Simulation summary

Q: What does r2SCAN+U give for hexagonal CuFe2KO4 in No. 187?
A: The calculated Kane energy at the minimum direct band gap is 0.13 eV, the calculated optical absorption edge minus bandgap is 0.05 eV, the Δn at 589 nm is 0.252 and the refractive index at 589 nm is 2.52.

Task: estimate the r2SCAN+rVV10 result for the (021) surface of monoclinic NbSe3Tl in No. 14.
Answer: surface energy 0.31 J m-2

Q: What does r2SCAN give for monoclinic BaMg3O12TlV3 in No. 15?
A: The magnetization M is 0.00 μB/atom.

In the lab, MoO3 (Pnma) shows an electronic permittivity of 5 (300 K, average over directions).
Task: estimate the HSE06 with independent particles result for monoclinic MoO3 in No. 13 (wavelength: 193).
Answer: HSE06 absorption coefficient at 193 nm 109.64 per μm, electronic dielectric constant ε_∞ (HSE06, IPA) 5.16 and constringence from HSE06 hybrid-functional bands 15.6

Task: estimate the HSE06+D3 result for trigonal Mo2S3Se in No. 156.
Answer: formation energy -0.91 eV per atom

Task: estimate the r2SCAN result for L12 Ni3Pd.
Answer: calculated VBM–CBM gap 0.00 eV

Q: What does r2SCAN+rVV10 give for orthorhombic HgP2 in No. 33?
A: The formation energy is 0.00 eV per atom.

As measured, MgSe (zincblende, F-43m) has a band gap of 4.0 eV.
Task: estimate the HSE06 result for NiAs-type MgSe in No. 194.
Answer: calculated VBM–CBM gap 3.37 eV

Task: estimate the r2SCAN result for tetragonal CdPbTe2 in No. 122.
Answer: magnetization M 0.00 μB/atom

Task: estimate the r2SCAN result for hexagonal PaTiU in No. 187.
Answer: magnetization M 0.00 μB/atom

Q: What does HSE06 give for cubic AuRb in No. 225?
A: The N_v*K* for holes (HSE06) is 11.9, the minimum effective mass of holes over all directions at the HSE06 level is 0.77 m0, the maximum effective mass of holes over all directions with the HSE06 hybrid functional is 0.77 m0, the minimum same-k energy spacing between the topmost valence band and the next near the valence band maximum in HSE06 is 1.26 eV, the assured valence-band Fermi surface complexity factor N_v*K* from HSE06 is 11.9 and the assured DOS mass m_d* for holes from HSE06 is 4.02 m0.

Task: estimate the r2SCAN+U result for CuBe4O4F in P3m1.
Answer: magnetization M 0.00 μB/atom

Q: What does r2SCAN give for monoclinic As4Ca4GaLi in No. 4?
A: The calculated VBM–CBM gap is 1.40 eV.

Task: estimate the HSE06 result for CdPtO3 in Pmma.
Answer: formation energy -0.75 eV per atom

Task: estimate the r2SCAN+rVV10 result for the (01-14) surface of trigonal Bi2Ca3Sc3Se4 in No. 164.
Answer: work function Φ 3.08 eV

Q: What does r2SCAN give for the (100) surface of tetragonal In2Mo3Nb6Pt in No. 131?
A: The surface energy is 2.18 J m-2.

Q: What does HSE06 give for LiSb3O8 in P21/c?
A: The calculated VBM–CBM gap is 3.18 eV.

Q: What does r2SCAN give for tetragonal HfPd8 in No. 139?
A: The calculated VBM–CBM gap is 0.00 eV.

Task: estimate the PBEsol result for Hf4Ta8BiSb2As in Pmm2.
Answer: volume 19.3 Å³/atom

Q: What does r2SCAN give for ThNi2P2 in I4/mmm?
A: The density is 8.85 g/cm^3, the energy of cohesion is 5.45 eV per atom and the Fermi-level density of states is 0.554 per eV per atom.

Task: estimate the HSE06+D3 result for rhombohedral Ag2MgTe2 in No. 166.
Answer: calculated minimum vertical gap between the valence and conduction bands 1.37 eV, density 6.90 g/cm^3 and signed distance to the hull of all other phases (positive above) 23 meV/atom

Task: estimate the PBEsol result for MgZn2Al2Ge2 in P-3m1.
Answer: shear modulus μ 39 GPa and elastic modulus (E) 97 GPa

Q: What does r2SCAN+rVV10 give for rhombohedral Sc3Te4 in No. 160?
A: The shear modulus μ is 18 GPa and the elastic modulus (E) is 46 GPa.

Task: estimate the strained cells' stresses (r2SCAN+rVV10) result for SnGeSeS in P21/m.
Answer: longitudinal modulus C_L as entered in AMSET 56 GPa

Task: estimate the r2SCAN+rVV10 result for orthorhombic C4Na in No. 71.
Answer: fraction of the positive contribution to thermal expansion canceled by modes with negative Grüneisen parameters at room temperature (r2SCAN) 2 % and Young's modulus × (r2SCAN+vdW average linear CTE at room temperature)² 134.9 J/(m³ K²)

Q: What does r2SCAN, from the optical spectrum give for trigonal Ge2Hf7N10 in No. 164?
A: The plasma frequency of the conduction electrons is 5.34 eV.

Task: estimate the r2SCAN result for the (110) surface of orthorhombic O13Pb4Sn2Ta2 in No. 20.
Answer: surface energy 1.06 J m-2

Task: estimate the r2SCAN result for the (0001) surface of hexagonal Ge3LaO13PbY3 in No. 173 (remark: may be polar).
Answer: surface energy 1.11 J m-2

Task: estimate the r2SCAN result for tetragonal AsBi4Si23W12 in No. 139.
Answer: density 10.01 g/cm^3

Q: What does MPB, on r2SCAN with the gap of HSE06 give for tetragonal Al4AsGaSb4 in No. 82?
A: The min. pitch of two adjacent waveguides operating at 1310 nm is 921 nm.

Q: What does r2SCAN+D4 give for trigonal CI2Zr2 in No. 156?
A: The density is 6.42 g/cm^3, the signed distance to the hull of all other phases (positive above) is 26 meV/atom and the Fermi-level density of states is 0.07 per eV per atom.

Q: What does r2SCAN give for CuNb3O8 in P-1?
A: The signed distance to the hull of all other phases (positive above) is 18 meV/atom.